| Compound | System | Method | Remark | Result |
|---|---|---|---|---|
| gas-phase oxidative addition Ru(CH3)Cp(CO) + CH4 → RuH(CH3)2Cp(CO) | - | transition-state theory with Eckart tunneling on PBE0-D3(BJ)//ωB97X-D3(BJ) | the same calculation in ωB97M-V missed its lab check on rates; one step's saddle wasn't found in DFT; may be far slower at low pressure | decadic logarithm of the reaction rate constant in cm³ per molecule per second at 100 °C in the high-pressure limit -15.3; decadic logarithm of the reaction rate constant in cm³ per molecule per second at 200 °C in the high-pressure limit -15.0; decadic logarithm of the reaction rate constant in cm³ per molecule per second at 300 °C in the high-pressure limit -14.7; decadic logarithm of the reaction rate constant in cm³ per molecule per second at 400 °C in the high-pressure limit -14.5 |
| bimolecular gas-phase abstraction step GeH3 + InCl3 → GeH3Cl + InCl2 | - | transition-state theory with Eckart tunneling on PW6B95-D3(BJ)//ωB97X-D3(BJ) | overstated, as the saddle lies below the reactants | decadic logarithm of the reaction rate constant in cm³ per molecule per second at 100 °C in the high-pressure limit -11.1; decadic logarithm of the reaction rate constant in cm³ per molecule per second at 200 °C in the high-pressure limit -11.5; decadic logarithm of the reaction rate constant in cm³ per molecule per second at 300 °C in the high-pressure limit -11.8; decadic logarithm of the reaction rate constant in cm³ per molecule per second at 400 °C in the high-pressure limit -12.0 |
| the gas-phase protolysis GeH4 + CH3SH → GeH3SCH3 + H2 | - | transition-state theory with Eckart tunneling on CCSD(T)//ωB97X-D3(BJ) | the same calculation in ωB97M-V missed its lab check on rates; its basis overbinds saddles with such heavy atoms, so the barrier is probably too low | decadic logarithm of the reaction rate constant in cm³ per molecule per second at 100 °C in the high-pressure limit -43.1; decadic logarithm of the reaction rate constant in cm³ per molecule per second at 200 °C in the high-pressure limit -37.0; decadic logarithm of the reaction rate constant in cm³ per molecule per second at 300 °C in the high-pressure limit -32.8; decadic logarithm of the reaction rate constant in cm³ per molecule per second at 400 °C in the high-pressure limit -29.7 |
| gas-phase abstraction reaction between Cu(acac)2 and oxygen atoms producing Cu(CH3C(O)CHC(CH2)O)(acac) plus OH | acac: acetylacetonate | transition-state theory with Eckart tunneling on PW6B95-D3(BJ)//ωB97X-D3(BJ) | not checked against measurements | log₁₀ of the high-pressure limiting rate coefficient in cm³ molecule⁻¹ s⁻¹ for the quartet channel at 100 °C -12.7; log₁₀ of the high-pressure limiting rate coefficient in cm³ molecule⁻¹ s⁻¹ for the quartet channel at 200 °C -12.5; log₁₀ of the high-pressure limiting rate coefficient in cm³ molecule⁻¹ s⁻¹ for the quartet channel at 300 °C -12.3; log₁₀ of the high-pressure limiting rate coefficient in cm³ molecule⁻¹ s⁻¹ for the quartet channel at 400 °C -12.2 |
| insertion Sn(CH3)4(g) + SiF2(g) → Sn(SiF2CH3)(CH3)3(g) | - | transition-state theory with Eckart tunneling on CCSD(T)//ωB97X-D3(BJ) | the same calculation in ωB97M-V missed its lab check on rates; may be far slower at low pressure; its basis overbinds saddles with such heavy atoms, so the barrier is probably too low | decadic logarithm of the reaction rate constant in cm³ per molecule per second at 100 °C in the high-pressure limit -26.2; decadic logarithm of the reaction rate constant in cm³ per molecule per second at 200 °C in the high-pressure limit -23.7; decadic logarithm of the reaction rate constant in cm³ per molecule per second at 300 °C in the high-pressure limit -22.0; decadic logarithm of the reaction rate constant in cm³ per molecule per second at 400 °C in the high-pressure limit -20.8 |
| gas-phase ligand-exchange reaction NbI5 + TiCl4 → NbClI4 + TiCl3I | - | transition-state theory with Eckart tunneling on PW6B95-D3(BJ)//ωB97X-D3(BJ) | not checked against measurements; overstated, as the saddle lies below the reactants | decadic logarithm of the reaction rate constant in cm³ per molecule per second at 100 °C in the high-pressure limit -13.2; decadic logarithm of the reaction rate constant in cm³ per molecule per second at 200 °C in the high-pressure limit -13.7; decadic logarithm of the reaction rate constant in cm³ per molecule per second at 300 °C in the high-pressure limit -14.1; decadic logarithm of the reaction rate constant in cm³ per molecule per second at 400 °C in the high-pressure limit -14.3 |
| gas-phase reaction Si(CH3)2(N(CH3)2)(OH) + H2O → Si(CH3)(N(CH3)2)(OH)2 + CH4 | - | transition-state theory with Eckart tunneling on CCSD(T)//ωB97X-D3(BJ) | the same calculation in ωB97M-V missed its lab check on rates | decadic logarithm of the reaction rate constant in cm³ per molecule per second at 100 °C in the high-pressure limit -40.2; decadic logarithm of the reaction rate constant in cm³ per molecule per second at 200 °C in the high-pressure limit -35.0; decadic logarithm of the reaction rate constant in cm³ per molecule per second at 300 °C in the high-pressure limit -31.4; decadic logarithm of the reaction rate constant in cm³ per molecule per second at 400 °C in the high-pressure limit -28.9 |
| the gas-phase ligand exchange NbH3Cp2 + Al(CH3)3 → NbH3(CH3)Cp + Al(CH3)2Cp | - | transition-state theory with Eckart tunneling on PW6B95-D3(BJ)//ωB97X-D3(BJ) | not checked against measurements; one step's saddle wasn't found in DFT | decadic logarithm of the reaction rate constant in cm³ per molecule per second at 100 °C in the high-pressure limit -37.4; decadic logarithm of the reaction rate constant in cm³ per molecule per second at 200 °C in the high-pressure limit -31.4; decadic logarithm of the reaction rate constant in cm³ per molecule per second at 300 °C in the high-pressure limit -28.3; decadic logarithm of the reaction rate constant in cm³ per molecule per second at 400 °C in the high-pressure limit -26.3 |